DFT results

[rVV10] trigonal Zr2PtS2Se4 [P3m1]: Voigt–Reuss–Hill shear modulus = 23.90 GPa, E_Hill = 59.63 GPa, elastic stiffness constant C11 = 123.2 GPa, elastic stiffness constant C12 = 31.48 GPa, elastic stiffness constant C13 = 15.62 GPa, elastic stiffness constant C33 = 39.80 GPa
[PET-OMat-S (machine-learned potential)] Ru2Co3Ni [Pm]: Voigt–Reuss–Hill shear modulus = 102.6 GPa, E_Hill = 261.1 GPa, Voigt-Reuss-Hill Poisson ratio ν_VRH = 0.272, isotropic aggregate VP = 5.665 km s⁻¹, transverse sound velocity vt of the polycrystalline aggregate = 3.171 km s⁻¹, elastic-constant Debye temperature TD = 460.7 K
[GFN1-xTB (tight binding)] rock salt lead(II) telluride [Fm-3m]: Voigt–Reuss–Hill shear modulus = 49.59 GPa, E_Hill = 127.0 GPa, total energy with respect to the NiAs structure type = -2.20 meV/atom, Voigt-Reuss-Hill Poisson ratio ν_VRH = 0.280, isotropic aggregate VP = 4.198 km s⁻¹, transverse sound velocity vt of the polycrystalline aggregate = 2.320 km s⁻¹; vs experiment: shear modulus = 22.6 GPa, Young's modulus = 58 GPa, Poisson's ratio = 0.26, longitudinal speed of sound = 2807 m/s, transverse speed of sound = 1610 m/s, or 1.61 km/s (rock-salt, ultrasonic)
[SevenNet-l3i5 (machine-learned potential)] hexagonal LaAuSi [P63mc] (remark: doubtful): Voigt–Reuss–Hill shear modulus = 30.23 GPa, E_Hill = 80.83 GPa, elastic stiffness constant C11 = 143.5 GPa, elastic stiffness constant C12 = 81.11 GPa, elastic stiffness constant C13 = 56.38 GPa, elastic stiffness constant C33 = 96.14 GPa
[GGA-PBEsol] monoclinic ZnTlGaSe2Te2 [C2]: Voigt–Reuss–Hill shear modulus = 17.45 GPa, E_Hill = 44.37 GPa, Voigt-Reuss-Hill Poisson ratio ν_VRH = 0.271, isotropic aggregate VP = 2.999 km s⁻¹, transverse sound velocity vt of the polycrystalline aggregate = 1.680 km s⁻¹
[PET-MAD-S 1.6+D3(BJ) (machine-learned potential)] rhombohedral CBrN [R3m]: Voigt–Reuss–Hill shear modulus = 5.82 GPa, E_Hill = 15.04 GPa, elastic stiffness constant C11 = 12.46 GPa, elastic stiffness constant C12 = 5.74 GPa, elastic stiffness constant C13 = 1.04 GPa, elastic stiffness constant C33 = 99.21 GPa
[PET-OMat-S (machine-learned potential)] tetragonal YPd5Al4 [P4/mmm], using the ScPd5Al4 cell parameters: Voigt–Reuss–Hill shear modulus = 49.61 GPa, E_Hill = 134.1 GPa, elastic stiffness constant C11 = 178.2 GPa, elastic stiffness constant C12 = 136.2 GPa, elastic stiffness constant C13 = 127.4 GPa, elastic stiffness constant C33 = 226.7 GPa
[PET-MAD-S 1.6 (machine-learned potential)] hexagonal CsZnP [P-6m2]: Voigt–Reuss–Hill shear modulus = 27.03 GPa, E_Hill = 65.48 GPa, elastic stiffness constant C11 = 100.0 GPa, elastic stiffness constant C12 = 23.40 GPa, elastic stiffness constant C13 = 9.98 GPa, elastic stiffness constant C33 = 64.60 GPa
[SevenNet-0+D3(BJ) (machine-learned potential)] triclinic C26H10N4Se4 [P-1]: Voigt–Reuss–Hill shear modulus = 5.07 GPa, E_Hill = 13.20 GPa, Voigt-Reuss-Hill Poisson ratio ν_VRH = 0.302
[GGA-PBEsol] tetragonal W2VO6 [P42/mnm] (remark: doubtful): Voigt–Reuss–Hill shear modulus = 127.5 GPa, E_Hill = 332.0 GPa, elastic stiffness constant C11 = 391.5 GPa, elastic stiffness constant C12 = 282.5 GPa, elastic stiffness constant C13 = 200.0 GPa, elastic stiffness constant C33 = 374.3 GPa
[EAM (force field)] tetragonal NiAg8 [I4/mmm]: Voigt–Reuss–Hill shear modulus = 35.09 GPa, E_Hill = 95.27 GPa, elastic stiffness constant C11 = 168.7 GPa, elastic stiffness constant C12 = 65.86 GPa, elastic stiffness constant C13 = 99.30 GPa, elastic stiffness constant C33 = 137.4 GPa
[MACE-MPA-0 (machine-learned potential)] monoclinic PbGe2Si3N8 [Pm]: Voigt–Reuss–Hill shear modulus = 52.19 GPa, E_Hill = 138.7 GPa, Voigt-Reuss-Hill Poisson ratio ν_VRH = 0.329, isotropic aggregate VP = 6.254 km s⁻¹, transverse sound velocity vt of the polycrystalline aggregate = 3.157 km s⁻¹, elastic-constant Debye temperature TD = 454.9 K